First-principles data

At the HISS level, the (110) surface of Sr2ZnPAs [Cmc21] (16.3 Å film) shows a calculated band gap of 1.47 eV.